DFT (PBEsol) predicts that lithium on the nickel site (LiNi) in γ′-trinickel aluminide [Pm-3m] (1 of 24 replaced) has an energy of substitution of 0.5 eV. PBEsol+DMFT gives F substituting for O (3-fold site) in Ni5O8 [R-3m] (1 in 16) a largest screened d-shell local moment in the paramagnetic phase of 1.746 μB and a maximum short-time (τ = 0) d-shell moment of 1.839 μB. PET-OMat-S (machine-learned potential) gives a neutral Ga vacancy (site 4 of 7) in Ga7PAs6 [Cm] (42-atom cell, from the pure elements) an E$_f$ of 2.9 eV. PBEsol+SOC predicts that the TiCoNiCu (110) surface [P4mm] (6.3 Å thin film) has a work function of 4.7 eV. DFT (PBEsol) gives the Cs$_3$BAs$_2$ (110) surface [C2/c] (13.5 Å thin film) an E$_{vac}$ − E$_{VBM}$ of 2.6 eV. r2SCAN meta-GGA gives a neutral vacancy on the carbon sublattice (VC) (next to 3 Hf and 3 Zr) in Hf$_3$ZrC$_2$Sn$_2$ [P3m1] (32-atom simulation cell) a mean outward NN displacement Δr around the defect of 0.066 Å and a maximum atomic displacement in the host lattice of 0.070 Å. DFT-LDA predicts that a neutral vacancy on the arsenic sublattice (VAs) (site 1 of 5) in B$_6$As$_5$Sb [Pm] (48-atom simulation cell) has a net μ$_{spin}$ per cell of 0.999 μB and a maximum site-projected spin moment of 0.436 μB. PBEsol+DMFT gives C substituting for N in V3AsN [Cmcm] (1 in 6) a largest screened d-shell local moment in the paramagnetic phase of 0.291 μB and a maximum short-time (τ = 0) d-shell moment of 1.869 μB. MACE-MPA-0 (machine-learned potential) predicts that Zn$_2$Al$_7$ [P-31m] has an elastic tensor component C$_{44}$ of 22.73 GPa, a polycrystalline Poisson's ratio ν (Hill average) of 0.377, a polycrystalline P-wave velocity of 5.334 km/s, a S-wave velocity of the polycrystalline material of 2.371 km/s and a θ$_D$^el of 314.3 K. rVV10 predicts that Sn substituting for Ti in TiBr2I [Cmcm] (1 in 8) (remark: doubtful) has a near-Fermi-level density of states (DOS, window half-width ≈ 0.4 eV) of 0.805 states/eV per atom and a net μ$_{spin}$ per cell of 1.906 μB. r2SCAN meta-GGA gives a neutral vacancy on the oxygen sublattice (VO) (site 2 of 7) in Mg$_2$CdZn$_4$O$_7$ [R3m] (42-atom simulation cell) a calculated maximum bandgap in the neighbourhood of the Fermi energy of 0.861 eV and a calculated E$_{LUMO}$ − E$_{HOMO}$ of 0.861 eV. r2SCAN meta-GGA predicts that Zn2GeO4 [R-3] has a formation energy of -1.7 eV/atom.